Ga1 In1 O4 Zn1 in P2/m, defect pair of interstitial F and interstitial F, Ga and Zn ordered in rows, charge -1, spin 1/2, about Cs symmetry, nucleus: Zn with 6 O at 2.00 to 2.29 Å, 2.24 Å from the atom with the most spin; HSE06 (remark: this charge is never the stable one; the isotropic part lacks core polarization); principal component of A(⁶⁷Zn) with the smallest absolute value -18.2 MHz; intermediate-magnitude principal value of the ⁶⁷Zn hyperfine tensor -21.1 MHz; ⁶⁷Zn HFC tensor eigenvalue of greatest magnitude -24.3 MHz
O1 Zn1, O vacancy, charge +1, spin 1/2, about C3v symmetry, nucleus: Zn with 4 O at 1.96 to 2.01 Å, 5.26 Å from the atom with the most spin, mean of 3 alike; HSE06 (remark: this charge is never the stable one; the isotropic part lacks core polarization); principal component of A(⁶⁷Zn) with the smallest absolute value 1.95 MHz; intermediate-magnitude principal value of the ⁶⁷Zn hyperfine tensor 1.98 MHz; ⁶⁷Zn HFC tensor eigenvalue of greatest magnitude 2.69 MHz